| Compound | Symmetry | Functional | Remark | Result |
|---|---|---|---|---|
| Nb3Hf2Ta3C8 | P2/m, No. 10 | MACE-MPA-0 (machine-learned potential) | - | shear modulus (Hill average) 208.1 GPa; Young's modulus (Hill average) 517.3 GPa; Poisson's ratio (Hill average) 0.243; longitudinal speed of sound in a polycrystal 7.322 km/s; transverse speed of sound in a polycrystal 4.265 km/s; elastic Debye temperature 622.9 K |
| MgHg2Zn3Te6 | Pmm2, No. 25 | PET-OMat-S (machine-learned potential) | - | shear modulus (Hill average) 16.69 GPa; Young's modulus (Hill average) 43.59 GPa; Poisson's ratio (Hill average) 0.306; longitudinal speed of sound in a polycrystal 3.190 km/s; transverse speed of sound in a polycrystal 1.686 km/s; elastic Debye temperature 175.5 K |
| BaLa5O8 | I-4 | SevenNet-0 (machine-learned potential) | doubtful: the cell is unstable against strain in DFT | shear modulus (Hill average) 24.08 GPa; Young's modulus (Hill average) 66.75 GPa; elastic constant C11 144.0 GPa; elastic constant C12 80.86 GPa; elastic constant C13 70.52 GPa; elastic constant C33 147.1 GPa |
| Ru2Pt2PdMn2Ni | C2/m, No. 12 | PET-OMat-S (machine-learned potential) | - | shear modulus (Hill average) 106.1 GPa; Young's modulus (Hill average) 268.8 GPa; Poisson's ratio (Hill average) 0.267; longitudinal speed of sound in a polycrystal 5.080 km/s; transverse speed of sound in a polycrystal 2.866 km/s; elastic Debye temperature 394.4 K |
| Sn2TiS6 | P-31m, No. 162 | LDA | - | shear modulus (Hill average) 23.42 GPa; Young's modulus (Hill average) 59.64 GPa; elastic constant C11 123.0 GPa; elastic constant C12 40.22 GPa; elastic constant C13 24.54 GPa; elastic constant C33 39.05 GPa |
| Ta3NbRu2 | C2/m, No. 12 | MACE-MPA-0 (machine-learned potential) | - | shear modulus (Hill average) 73.66 GPa; Young's modulus (Hill average) 202.1 GPa; highest zone-centre vibration of the computed cell 236.7 cm⁻¹; energy relative to the Amm2 order -0.972 meV/atom; Poisson's ratio (Hill average) 0.372; longitudinal speed of sound in a polycrystal 5.086 km/s |
| Cd4HgZnSe6 | P3m1, No. 156 | PBEsol | - | shear modulus (Hill average) 15.83 GPa; Young's modulus (Hill average) 43.24 GPa; elastic constant C11 74.20 GPa; elastic constant C12 44.49 GPa; elastic constant C13 38.72 GPa; elastic constant C33 91.33 GPa |
| In6AsN5 | P31m | r2SCAN | - | shear modulus (Hill average) 48.34 GPa; Young's modulus (Hill average) 127.7 GPa; elastic constant C11 187.1 GPa; elastic constant C12 90.37 GPa; elastic constant C13 76.87 GPa; elastic constant C33 206.4 GPa |
| Ca4SbBr5 | C2/m | SevenNet-l3i5 (machine-learned potential) | - | shear modulus (Hill average) 6.26 GPa; Young's modulus (Hill average) 16.13 GPa; Poisson's ratio (Hill average) 0.288; longitudinal speed of sound in a polycrystal 2.534 km/s; transverse speed of sound in a polycrystal 1.382 km/s; elastic Debye temperature 140.9 K |
| C24H15BiF6O8S8 | P-1, No. 2 | SevenNet-l3i5+D3(BJ) (machine-learned potential) | - | shear modulus (Hill average) 4.33 GPa; Young's modulus (Hill average) 11.72 GPa; Poisson's ratio (Hill average) 0.353 |
| WFe2Zn | P4/mmm, No. 123 | PET-OMat-S (machine-learned potential) | doubtful: it relaxed to a cell whose proportions differ from the given one's by over 8% | shear modulus (Hill average) 27.99 GPa; Young's modulus (Hill average) 78.77 GPa; elastic constant C11 268.6 GPa; elastic constant C12 117.0 GPa; elastic constant C13 140.6 GPa; elastic constant C33 125.8 GPa |
| Ti3SiB | Cmcm, No. 63 | SevenNet-l3i5 (machine-learned potential) | - | shear modulus (Hill average) 58.72 GPa; Young's modulus (Hill average) 153.8 GPa; Poisson's ratio (Hill average) 0.309; longitudinal speed of sound in a polycrystal 7.072 km/s; transverse speed of sound in a polycrystal 3.716 km/s; elastic Debye temperature 510.3 K |
| ZrNiAuSi2 | I-4m2, No. 119 | SevenNet-0 (machine-learned potential) | - | shear modulus (Hill average) 21.38 GPa; Young's modulus (Hill average) 61.45 GPa; elastic constant C11 172.8 GPa; elastic constant C12 161.4 GPa; elastic constant C13 141.9 GPa; elastic constant C33 234.5 GPa |
| Hf2Ti4AgSb | Pm, No. 6 | PET-OMat-S (machine-learned potential) | - | shear modulus (Hill average) 51.66 GPa; Young's modulus (Hill average) 134.2 GPa; Poisson's ratio (Hill average) 0.298; longitudinal speed of sound in a polycrystal 4.568 km/s; transverse speed of sound in a polycrystal 2.449 km/s; elastic Debye temperature 306.5 K |
| PtAuBi2 | P-3m1, No. 164 | PET-OMat-S (machine-learned potential) | - | shear modulus (Hill average) 21.43 GPa; Young's modulus (Hill average) 59.05 GPa; elastic constant C11 107.3 GPa; elastic constant C12 70.83 GPa; elastic constant C13 58.42 GPa; elastic constant C33 134.2 GPa |
| Ag2AuGa4 | C2/m, No. 12 | PET-OMat-S (machine-learned potential) | - | shear modulus (Hill average) 13.31 GPa; Young's modulus (Hill average) 37.04 GPa; Poisson's ratio (Hill average) 0.391; longitudinal speed of sound in a polycrystal 2.938 km/s; transverse speed of sound in a polycrystal 1.242 km/s; elastic Debye temperature 156.6 K |
| Ba4Ga | I4/m, No. 87 | PET-OMAD-S (machine-learned potential) | - | shear modulus (Hill average) 8.04 GPa; Young's modulus (Hill average) 19.28 GPa; elastic constant C11 15.28 GPa; elastic constant C12 7.86 GPa; elastic constant C13 5.27 GPa; elastic constant C33 31.72 GPa |
| Sc2Co3Si | P63/mmc | r2SCAN | - | shear modulus (Hill average) 87.22 GPa; Young's modulus (Hill average) 223.1 GPa; elastic constant C11 311.2 GPa; elastic constant C12 85.31 GPa; elastic constant C13 107.7 GPa; elastic constant C33 290.2 GPa |
| Si20H46N2O2Zn2 | P-1, No. 2 | SevenNet-l3i5+D3(BJ) (machine-learned potential) | doubtful: it relaxed to a cell whose proportions differ from the given one's by over 8% | shear modulus (Hill average) 4.20 GPa; Young's modulus (Hill average) 11.09 GPa; Poisson's ratio (Hill average) 0.320 |
| Ni3AuSn2Sb | Cm, No. 8 | MACE-MPA-0 (machine-learned potential) | - | shear modulus (Hill average) 36.05 GPa; Young's modulus (Hill average) 96.02 GPa; Poisson's ratio (Hill average) 0.332; longitudinal speed of sound in a polycrystal 3.828 km/s; transverse speed of sound in a polycrystal 1.921 km/s; elastic Debye temperature 245.8 K |
| CuAl3In2Se8 | P-4, No. 81 | PET-OMat-S (machine-learned potential) | - | shear modulus (Hill average) 19.68 GPa; Young's modulus (Hill average) 49.20 GPa; elastic constant C11 51.17 GPa; elastic constant C12 26.83 GPa; elastic constant C13 23.63 GPa; elastic constant C33 45.56 GPa |
| NaLuTe2 | R-3m, No. 166 | PBEsol | - | shear modulus (Hill average) 20.70 GPa; Young's modulus (Hill average) 51.42 GPa; elastic constant C11 70.86 GPa; elastic constant C12 18.41 GPa; elastic constant C13 19.51 GPa |
| Cd2TiO4 | P4322 | MACE-MPA-0 (machine-learned potential) | - | shear modulus (Hill average) 41.52 GPa; Young's modulus (Hill average) 112.8 GPa; elastic constant C11 208.9 GPa; elastic constant C12 92.74 GPa; elastic constant C13 115.0 GPa; elastic constant C33 147.4 GPa |
| Zr2Ni3Si4 | P-3m1 | MACE-MPA-0 (machine-learned potential) | - | shear modulus (Hill average) 39.53 GPa; Young's modulus (Hill average) 107.3 GPa; elastic constant C11 172.6 GPa; elastic constant C12 97.83 GPa; elastic constant C13 94.70 GPa; elastic constant C33 212.0 GPa |
| SbBr3 | P-31m, No. 162 | rVV10 | - | shear modulus (Hill average) 6.79 GPa; Young's modulus (Hill average) 17.61 GPa; elastic constant C11 29.28 GPa; elastic constant C12 11.87 GPa; elastic constant C13 7.08 GPa |
| CaYCu4 | F-43m | PET-MAD-S 1.6 (machine-learned potential) | - | shear modulus (Hill average) 19.07 GPa; Young's modulus (Hill average) 52.88 GPa; elastic constant C11 95.59 GPa; elastic constant C12 68.67 GPa; elastic constant C44 24.08 GPa; Poisson's ratio (Hill average) 0.387 |
| Tl2Se | P-3m1, No. 164 | MACE-MPA-0 (machine-learned potential) | - | shear modulus (Hill average) 6.12 GPa; Young's modulus (Hill average) 15.78 GPa; elastic constant C11 27.28 GPa; elastic constant C12 9.27 GPa; elastic constant C13 8.91 GPa; elastic constant C33 12.69 GPa |
| RbBeAs | P63/mmc, No. 194 | PET-OMAD-S (machine-learned potential) | - | shear modulus (Hill average) 32.36 GPa; Young's modulus (Hill average) 76.82 GPa; elastic constant C11 108.3 GPa; elastic constant C12 17.92 GPa; elastic constant C13 14.73 GPa; elastic constant C33 66.65 GPa |
| PrSeCl | P4/nmm, No. 129 | PBEsol | - | shear modulus (Hill average) 34.53 GPa; Young's modulus (Hill average) 89.06 GPa; elastic constant C11 106.8 GPa; elastic constant C12 55.50 GPa; elastic constant C13 43.69 GPa; elastic constant C33 136.4 GPa |
| Cd2SeTe | Pmn21, No. 31 | r2SCAN | - | shear modulus (Hill average) 14.78 GPa; Young's modulus (Hill average) 40.03 GPa; Poisson's ratio (Hill average) 0.354; longitudinal speed of sound in a polycrystal 3.416 km/s; transverse speed of sound in a polycrystal 1.623 km/s |
| HfZr2NiSi4 | Pm, No. 6 | MACE-MPA-0 (machine-learned potential) | - | shear modulus (Hill average) 54.22 GPa; Young's modulus (Hill average) 142.6 GPa; Poisson's ratio (Hill average) 0.315; longitudinal speed of sound in a polycrystal 5.449 km/s; transverse speed of sound in a polycrystal 2.830 km/s; elastic Debye temperature 371.8 K |
| IrCo5Al2 | Amm2, No. 38 | MACE-MPA-0 (machine-learned potential) | - | shear modulus (Hill average) 55.39 GPa; Young's modulus (Hill average) 150.3 GPa; Poisson's ratio (Hill average) 0.356; longitudinal speed of sound in a polycrystal 5.164 km/s; transverse speed of sound in a polycrystal 2.439 km/s; elastic Debye temperature 356.4 K |